Calculated properties

In2Ag2AuPd2(100) slab [C2/m, #12], film thickness 4.6 Å
functional: optPBE-vdW
remark: doubtful
density of states within about 0.2 eV of the Fermi level: 0.421 states/eV per atom

Rb2TiBrCl5 [I4mm]
functional: DFT (r2SCAN)
energy of formation: -2.1 eV/atom

CrNa2O4(100) slab [I-42m, #121], film thickness 13.8 Å
functional: DFT (PBEsol)
ionization energy: 6.6 eV

AlCu3Ti2(10-10) slab [P6_3/mmc, #194], film thickness 4.3 Å
functional: r2SCAN+D3(BJ)
work function: 4.0 eV

Mg2CdHgSe4 [P3m1], (11-20) surface, 10.7 Å film
functional: MACE-MPA-0 (machine-learned potential)
surface energy: 0.3 J/m2

AlAg7 [Fm-3m, #225], Sn_{Al} defect, substituted fraction x = 1/4
functional: AM05
density of states within about 0.4 eV of the Fermi level: 0.250 states/eV per atom

Al2FeLa3O9 [P-3m1, #164]
functional: WC
largest spin moment on one atom: 3.895 μB

CuP2O4H4 [P2_1/c, #14], Si_{P} defect, 25% Si doping
functional: PBEsol+U+SOC
net spin moment of the cell: 0.998 μB
largest spin moment on one atom: 0.697 μB
largest orbital moment on one atom, in size: 0.116 μB

Fe6YSi6 [P6/mmm, #191]
functional: PET-OMat-S (machine-learned potential)
elastic constant C44: 93.90 GPa
Poisson's ratio (Hill average): 0.275
longitudinal speed of sound in a polycrystal: 6.897 km/s
transverse speed of sound in a polycrystal: 3.842 km/s
elastic Debye temperature: 546.3 K

Zn2RuSi, slab model of the (10-10) surface, ≈10-Å-thick layer with the outermost Ru substituted by Co, indices in the ordered crystal's lattice basis
functional: BEEF-vdW
work function: 4.4 eV

BaSrPt2Ga2 [P-3m1], (11-20) surface, 4.4 Å film
functional: DFT (PBEsol)
work function: 2.8 eV

InYO3 [P6_3cm, #185], Pb_{Y} defect (site 2 of 2), substituted fraction x = 1/6
functional: DFT (r2SCAN)
net spin moment of the cell: 1 μB
largest spin moment on one atom: 0.245 μB

ReCoSr2O6 [P2_1/c, #14], neutral Co_{Sr} defect, pure-element reservoirs, 40-atom supercell
functional: WC
remark: not the ground state; doubtful: it includes the strain energy of another functional's geometry
defect formation energy: 6.9 eV

Cd2HgTe3 [Imm2], (010) surface, 6.9 Å film
functional: Stillinger-Weber (force field)
surface energy: 0.6 J/m2

Al2Ni2Co, slab model of the (001) surface, ≈7-Å-thick layer with the outermost Ni substituted by Ag, indices in the ordered crystal's lattice basis
functional: BLYP
work function: 4.1 eV

NiCo5Mn6(001) slab [Immm, #71], film thickness 18.0 Å
functional: hybrid DFT (HSE06)
work function: 4.0 eV